| compound | theory | remark | valence offset (film less substrate) [eV] | conduction offset (film less substrate) [eV] |
|---|---|---|---|---|
| cubic ScNiSb(110) on top of cubic C(110) | r2SCAN+rVV10 with HSE06 band edges | - | 0.830 | -4.11 |
| tetragonal AlInP2(001) [zincblende (100)] on top of tetragonal BaMoO4(001) | r2SCAN+rVV10 with HSE06 band edges | - | 3.96 | 0.622 |
| hexagonal CaIn2P2(0001) on top of chalcopyrite CuBS2(110) | r2SCAN+rVV10 with HSE06 band edges | - | 1.38 | -0.216 |
| P42/mnm GeO2(110) on Ibam Ba2ZnSb2(110) | r2SCAN+rVV10 with HSE06 band edges | - | -3.10 | 0.0360 |
| rhombohedral RbHoS2(11-20) on top of cubic SrTiO3(100) | r2SCAN+rVV10 with HSE06 band edges | 4f levels left out | 1.56 | 1.38 |
| cubic ErNiSb(110) on top of hexagonal MoTe2(0001) | r2SCAN+rVV10 with HSE06 band edges | 4f levels left out | 0.758 | -0.0529 |
| c-BN(100) on top of rhombohedral Al2O3(11-23) | r2SCAN+rVV10 with HSE06 band edges | - | 2.81 | 0.411 |
| cubic ScPtSb(100) on top of tetragonal BaTiO3(100) | r2SCAN+rVV10 with HSE06 band edges | - | 3.51 | 1.00 |
| cubic InSb(110) on top of orthorhombic CaSc2O4(001) | r2SCAN+rVV10 with HSE06 band edges | - | 2.81 | -2.30 |
| triclinic Bi4O7(010) on top of rhombohedral NaHoS2(0001) | r2SCAN+rVV10 with HSE06 band edges | 4f levels left out | 0.0130 | -1.01 |
| hexagonal CdS(10-10) on top of tetragonal MgF2(110) | r2SCAN+rVV10 with HSE06 band edges | - | 4.24 | -3.20 |
| tetragonal AlInAs2(100) [zincblende (110)] on top of trigonal B2O3(01-11) | r2SCAN+rVV10 with HSE06 band edges | - | 3.85 | -3.27 |
| cubic NaCl(110) on top of tetragonal Dy2O2Te(103) | r2SCAN+rVV10 with HSE06 band edges | 4f levels left out | -4.43 | 0.583 |
| monoclinic Y2GeO5(20-1) on top of orthorhombic P(010) | r2SCAN+rVV10 with HSE06 band edges | - | -4.18 | 1.29 |
| monoclinic XeF3(010) on top of trigonal HfS2(0001) | r2SCAN+rVV10 with HSE06 band edges | - | -2.14 | 0.241 |
| cubic AlAs(110) on top of rhombohedral RbHoSe2(11-20), lattice match 3 | r2SCAN+rVV10 with HSE06 band edges | 4f levels left out | 0.650 | 0.0660 |